Computed values

[SCAN+rVV10] LaGeI [P-3m1], sheet, 1L (remark: doubtful): density of electronic states g(E) within roughly 0.2 eV on either side of the Fermi level = 0.295 states/eV per atom
[vdW-DF3-opt1] CsCl-type YAl (110), t_film = 10.1 Å (remark: doubtful: it includes the strain energy of another functional's geometry): γ_surf = 1.28 J m⁻²
[hybrid DFT (HSE06)] Sc4IrCu2Zn (10-10) [R-3m], t_film = 6.6 Å: work function Φ = 3.43 eV
[hybrid DFT (HSE06)] ordered MgSe0.5Te0.5 (10-10) [R-3m], t_film = 10.4 Å: mean NN distance = 2.633 Å, slab thickness between the outermost nuclei = 9.631 Å, minimum nearest-neighbour distance = 2.455 Å
[BEEF-vdW] MgV4GaC2 [P-6m2], neutral C vacancy defect, supercell size: 32 atoms, reference: pure elements (remark: doubtful: it includes the strain energy of another functional's geometry): formation enthalpy = 2.74 eV
[r²SCAN+D3(BJ)-ATM] Zr5CN4 [Immm]: density of electronic states g(E) within roughly 0.2 eV on either side of the Fermi level = 0.309 states/eV per atom
[DFT (PBEsol)] Cu7Al3 (100) [C2/m], t_film = 6.4 Å (remark: doubtful): density of electronic states g(E) within roughly 0.2 eV on either side of the Fermi level = 0.430 states/eV per atom
[vdW-DF-C09] Sr5Sn2 [C2/c]: density of electronic states g(E) within roughly 0.4 eV on either side of the Fermi level = 0.526 states/eV per atom
[DFT (PBEsol)] filled skutterudite CeFe4As12, neutral Fe vacancy defect, periodic cell with 34 atoms (remark: doubtful: the moment doesn't fit the electron count, so bands are partly filled on this k-mesh): cell spin magnetic moment = 0.973 μ_B, largest atomic spin magnetic moment = 0.281 μ_B
[DFT (r2SCAN)] Rh2B (001) [Pnnm], t_film = 7.9 Å: mean NN distance = 2.061 Å, slab thickness between the outermost nuclei = 6.285 Å, minimum nearest-neighbour distance = 2.038 Å
[rVV10] β-SO3, Pt-for-S substitution, doped with 12.5% platinum: cell spin magnetic moment = 2 μ_B, largest atomic spin magnetic moment = 0.481 μ_B
[DFT (r2SCAN)] PtGe2 (111) [Fm-3m], t_film = 10.4 Å: γ_surf = 0.63 J m⁻²
[DFT (LDA)] AgC2S2O6F6 [P-1], sheet, 2 layers: work function Φ = 7.13 eV
[DFT (r2SCAN)] Ba2IrO6 [P63mc], neutral Ir vacancy defect, supercell size: 54 atoms, reference: pure elements (remark: doubtful): formation enthalpy = 10.60 eV
[WC] Sr3SeTe2 [C2/m], P-for-Se substitution, 1 in every 5 substituted: cell spin magnetic moment = 1 μ_B, largest atomic spin magnetic moment = 0.530 μ_B
[AK13] In4GaAl3P8 [Pm], neutral Al vacancy defect (site 1 of 3), periodic cell with 32 atoms (remark: doubtful: the moment doesn't fit the electron count, so bands are partly filled on this k-mesh): cell spin magnetic moment = 2.566 μ_B, largest atomic spin magnetic moment = 0.385 μ_B